1. Ruddlesden–Popper Sr4V3O10: Meep, on r²SCAN wire-grid extinction ratio (ER) at λ = 365 nm 9.8 dB, transmission of the wire grid at 365 nm 76 %
2. CuPt-ordered GaAlAs2: HSE06 with spin-orbit coupling where it matters, over all directions electron effective mass m* 0.11 m₀
3. LaCrOS2 (Pnma, orthorhombic): DFT-r2SCAN total magnetic moment per atom 0.6 Bohr magnetons per atom
4. Ga3AsTe2Se(10-1) (Cm, monoclinic): r²SCAN+rVV10 surface energy 0.6 J/m^2
5. Sc2CO (R-3m, rhombohedral): DFT-r2SCAN width of the hyperbolic energy window 0.00 eV, chroma 3, CIELAB lightness 65, CIE a* -3, b* 1, integrated solar absorptance A_sol of an optically flat surface 66 %
6. Pr2Pd4P3 (I-4m2, tetragonal): DFT-r2SCAN G 52 GPa, tensile modulus 137 GPa
7. Ca3Ga2Si2 (Immm, orthorhombic): r²SCAN with spin-orbit coupling E_inv (r2SCAN, negative for inverted bands) -0.89 eV
8. SnMoO4 (I41md, tetragonal): DFT-r2SCAN formation energy -1.9 eV/atom
9. Y2IrO6 (P21/c, monoclinic): DFT-r2SCAN largest atomic magnetic moment 1.13 μB, saturation magnetisation μ_0M_s 0.00 T, energy advantage of parallel spin alignment over the best alternative arrangement -30 meV per magnetic atom
10. La5SbTe4(310) (I4/m, tetragonal): r²SCAN+rVV10 E_vac − E_F 2.9 eV
11. RbNaTa2O6 (Fm-3m, cubic): a fit to the RPA's screening (on r²SCAN's bands) range-separation parameter μ 1.37 Å⁻¹
12. Mg3ZnTe4 (I-42m, tetragonal): G0W0@r²SCAN calculated E_g (G0W0, target gap for shifting the spectrum) 3.67 eV, calculated fundamental band gap from G₀W₀ 3.67 eV
13. CaSc4Au5 (P4/mmm): DFT-r2SCAN crystal density 9.94 g/cm³, ΔE vs. competing phases 8 meV atom⁻¹, E_coh 4.38 eV/atom, electronic density of states at the Fermi level N(E_F) 0.56 per eV per atom
14. HgCd4Te5 (I-4, tetragonal): r²SCAN, on the structure from r²SCANh, of the electrons alone, at long wavelengths index of refraction computed with r²SCAN 2.908, Δn (r2SCAN) 0.001
15. thortveitite-type manganese pyrovanadate: Boltzmann equation in the hybrid HSE06 mean frequency-normalised phonon linewidth at 300 K from HSE06 Boltzmann transport 10.36 %
16. Ag2SiTeS2 (Cmc21, orthorhombic): HSE06+D3 HSE06 maximum zone-center phonon frequency without the non-analytical term correction 580 1/cm, strongest IR line intensity normalized to the sum of all IR intensities, calculated with HSE06 34 %, integrated molar absorption coefficient of the strongest IR line at the HSE06 level 582 km/mol per formula unit, volume-normalized sum of all IR mode intensities calculated with HSE06 12.41 km/mol per Å³, wavenumber of the most intense infrared band calculated with HSE06 579 1/cm
17. MgCd3Se4 (P-43m): Boltzmann equation in r²SCAN+rVV10 coherence fraction κ_C/(κ_P + κ_C) at 300 K from r2SCAN BTE calculations 3.00 %, ratio of maximum to minimum directional lattice thermal conductivity at 300 K from the Boltzmann transport equation with the r2SCAN functional 1.00, worst-direction phonon thermal conductivity k_ph at 300 K (Boltzmann transport, r2SCAN) 4.73 W/m·K, mean relative spectral width of the phonon modes at 300 K from Boltzmann transport theory at the r²SCAN level 1.90 %, average κ_lat (r2SCAN+vdW, 300 K) 4.73 W/m·K
18. MgNiBr4 (C2/m): r²SCAN+rVV10 formation energy -1.2 eV/atom
19. Sc2MgO (R-3m, rhombohedral): DFT-r2SCAN formation energy -1.6 eV/atom
20. Sc3IrAl3Si2 (P-62m, hexagonal): DFT-PBEsol formation energy -0.9 eV/atom
21. MgCdZn2S4 (I-4, tetragonal), bands: hse06, direction: fastest, kelvin: 300, field: 100, length: 50: ensemble Monte Carlo (on r²SCAN's valleys corrected by HSE06) average electron transit velocity for the first 50 nm traveled in a 100 kV/cm field 1.87 10⁷ cm/s, Monte Carlo electron mobility along the field 390 cm²/(V s)
22. ZnAlAsS (Pmn21, orthorhombic): DFT-r2SCAN crystal density 3.91 g/cm³, ΔE vs. competing phases 1 meV atom⁻¹, E_coh 3.52 eV/atom
23. Pr4Cu2O7 (C2/m, monoclinic): r²SCAN+rVV10 bulk modulus K 127 GPa
24. defect chalcopyrite zinc thiogallate: Kwant, on bands from HSE06 with spin-orbit coupling peak forward tunneling current density -3.6 log₁₀ of A/cm², zero-bias specific tunnel resistance 1.94 log₁₀ of Ω cm², tunneling current density at 0.3 V reverse bias -1.2 log₁₀ of A/cm²